First-principles data

r²SCAN with HSE06's shift predicts that amorphous Si88Zr12 oxynitride with 83% N (remark: a learned potential made the glass) has a calculated Tauc gap of 3.577 eV and a refractive index at 633 nm of 2.062.
r²SCAN+rVV10 predicts that melt-quenched amorphous Si0.38Se0.33As0.29 (remark: a learned potential made the glass) has a mean Born charge (As) of -0.41 e, a mean Born charge (Se) of -1.38 e and a mean Born charge (Si) of 1.51 e.
DFT-r2SCAN gives amorphous Ti54Ni46 (remark: a learned potential made the glass) a density of 6.347 g/cm³, a mean coordination of 12.363, a mean bond length of 2.700 Å and a formation energy of -0.267 eV/atom.
DFT-HSE06 gives electrons trapped by the film itself in melt-quenched amorphous O-La (40 at.% La, balance O) (remark: this method missed its lab check; a learned potential made the glass; only 2 of 6 sites gave a value) a standard deviation over sites of the vertical level above valence band (charge -1 to -2) of 0.07 eV.
r²SCAN+rVV10 gives amorphous Hf64Sc36 oxide (remark: a learned potential made the glass; this method failed its lab check; its conductivities tend to be low) a Allen-Feldman thermal conductivity (100 K) of 0.414 W/(m K), a Allen-Feldman thermal conductivity (150 K) of 0.589 W/(m K), a Allen-Feldman thermal conductivity (200 K) of 0.720 W/(m K), a Allen-Feldman thermal conductivity (250 K) of 0.814 W/(m K), a Allen-Feldman thermal conductivity (400 K) of 0.963 W/(m K) and a Allen-Feldman thermal conductivity (500 K) of 1.01 W/(m K).
r²SCAN+rVV10 gives melt-quenched amorphous Te-Sb (40 at.% Sb, balance Te) (remark: a learned potential made the glass) a density of 5.857 g/cm³, a Young's modulus of 19.237 GPa, a mean bond length of 2.905 Å and a formation energy of 0.005 eV/atom.
DFT-r2SCAN predicts that amorphous Ta63Al24La13 oxide (remark: a learned potential made the glass) has a static dielectric constant of 16.137.
r²SCAN+rVV10 predicts that melt-quenched amorphous In0.72Hf0.28O1.64 (remark: a learned potential made the glass) has a harmonic heat capacity (500 K) of 0.377 J/(g K) and a harmonic heat capacity (600 K) of 0.387 J/(g K).